MoCl₅ adsorbed on GaN(0001) with OH on 3/4 of the top Ga atoms and H₂O on the remaining 1/4 (0.95 intact molecules per nm²) was studied in r2SCAN+rVV10 (remark: the slab has an unscreened polarization field; the surface is metastable, as it has a lower form; at best metastable, as a reacted form is lower in r2SCAN+rVV10; a bond of the surface opens), where its shortest bond from adsorbate Mo to surface O equals 1.83 Å, its shortest hydrogen bond (O-H···Cl, from the surface's H to the acceptor) equals 1.94 Å and its largest change in Mo-Cl bond length on adsorption equals 0.144 Å.